Simulation summary

We ran hybrid DFT (HSE06) on orthorhombic AgLaO₃ (space group No. 57) and found that its calculated smallest direct gap is 2.74 eV and its calculated energy gap including spin-orbit interaction is 2.73 eV. When monoclinic ZnSbO₂Br (space group No. 11) is calculated with hybrid DFT (HSE06), the calculated smallest direct gap is 4.24 eV, the calculated energy gap including spin-orbit interaction is 3.51 eV and the calculated Eg^dir (with SOC) is 4.17 eV. When trigonal Sn₂HfBa₃O₉ (space group No. 164) is calculated with hybrid DFT (HSE06), the calculated smallest direct gap is 4.60 eV, the calculated energy gap including spin-orbit interaction is 4.33 eV and the calculated Eg^dir (with SOC) is 4.56 eV. We ran hybrid DFT (HSE06) on tetragonal Sr₄SbSe₂Cl (space group No. 139) and found that its calculated smallest direct gap is 1.72 eV, its calculated energy gap including spin-orbit interaction is 1.55 eV and its calculated Eg^dir (with SOC) is 1.57 eV. When tetragonal Ca₂NaAsO (space group No. 123) is calculated with hybrid DFT (HSE06), the calculated smallest direct gap is 1.67 eV and the calculated energy gap including spin-orbit interaction is 1.63 eV. We ran hybrid DFT (HSE06) on tetragonal PaFr₂OCl₅ (space group No. 107) and found that its calculated smallest direct gap is 5.25 eV, its calculated energy gap including spin-orbit interaction is 4.95 eV and its calculated Eg^dir (with SOC) is 4.97 eV. When K3MnCrO8 (space group R3m) is calculated with DFT (r2SCAN), the calculated smallest direct gap is 1.11 eV. We ran hybrid DFT (HSE06) on triclinic tetratitanium heptoxide (space group No. 1) and found that its calculated smallest direct gap is 1.28 eV. We ran hybrid DFT (HSE06) on trigonal RhYTeO₆ (space group No. 163) and found that its calculated smallest direct gap is 4.20 eV, its calculated energy gap including spin-orbit interaction is 4.06 eV and its calculated Eg^dir (with SOC) is 4.17 eV. When rhombohedral Ag₃K₂CsSb₂ (space group No. 166) is calculated with hybrid DFT (HSE06), the calculated smallest direct gap is 1.58 eV, the calculated energy gap including spin-orbit interaction is 1.44 eV and the calculated Eg^dir (with SOC) is 1.44 eV. When Mg2NiSbO6 (space group P21/m) is calculated with hybrid DFT (HSE06), the calculated smallest direct gap is 1.69 eV. When tetragonal ordered Ta₀.₅Nb₀.₅O₂ (space group No. 109) is calculated with hybrid DFT (HSE06), the calculated smallest direct gap is 1.41 eV, the calculated energy gap including spin-orbit interaction is 1.06 eV and the calculated Eg^dir (with SOC) is 1.40 eV. We ran hybrid DFT (HSE06) on C5H5Br2N3 (space group Pbcn) and found that its calculated smallest direct gap is 3.68 eV and its calculated energy gap including spin-orbit interaction is 3.64 eV. When monoclinic RhBa₆P₂Br₃ (space group No. 12) is calculated with hybrid DFT (HSE06), the calculated smallest direct gap is 2.01 eV and the calculated energy gap including spin-orbit interaction is 1.99 eV. When hexagonal GaCa₆N₅ (space group No. 193) is calculated with GW (G₀W₀@r²SCAN), the calculated smallest direct gap is 2.03 eV, the quasiparticle residue at the top of the valence band is 0.72, the QP weight at the CBM is 0.80, the calculated energy gap including spin-orbit interaction is 1.77 eV and the calculated Eg^dir (with SOC) is 2.03 eV. When C3H6KNO5 (space group P21/c) is calculated with hybrid DFT (HSE06), the calculated smallest direct gap is 6.19 eV and the calculated energy gap including spin-orbit interaction is 6.19 eV. We ran hybrid DFT (HSE06) on Ba4SnBi4 (space group P42/nmc) and found that its calculated smallest direct gap is 0.11 eV and its calculated energy gap including spin-orbit interaction is 0.00 eV. When monoclinic TcRb₂I₄Br₂ (space group No. 12) is calculated with r²SCAN+rVV10, the calculated smallest direct gap is 1.25 eV and the calculated energy gap including spin-orbit interaction is 1.15 eV. When rhombohedral Bi₂Au₃Rb₃ (space group No. 166) is calculated with hybrid DFT (HSE06), the calculated smallest direct gap is 1.63 eV, the calculated energy gap including spin-orbit interaction is 1.17 eV and the calculated Eg^dir (with SOC) is 1.36 eV. We ran r²SCAN+U on monoclinic PuLi₅O₆ (space group No. 12) and found that its calculated smallest direct gap is 2.19 eV and its calculated energy gap including spin-orbit interaction is 1.81 eV. We ran DFT (r2SCAN) on monoclinic Nb₂SrFr₂O₇ (space group No. 12) and found that its calculated smallest direct gap is 2.84 eV, its calculated energy gap including spin-orbit interaction is 2.20 eV and its calculated Eg^dir (with SOC) is 2.79 eV. When orthorhombic NpInO₄ (space group No. 65) is calculated with hybrid DFT (HSE06), the calculated smallest direct gap is 3.17 eV. When G-lanthanum disilicate is calculated with hybrid DFT (HSE06), the calculated smallest direct gap is 6.94 eV and the calculated energy gap including spin-orbit interaction is 6.93 eV. When orthorhombic SrSb₂Te₄ (space group No. 63) is calculated with hybrid DFT (HSE06), the calculated smallest direct gap is 0.51 eV, the calculated energy gap including spin-orbit interaction is 0.09 eV and the calculated Eg^dir (with SOC) is 0.09 eV.